Li2Cd2O3 (#166) by r²SCAN => shear modulus 55 GPa, Young's modulus 142 GPa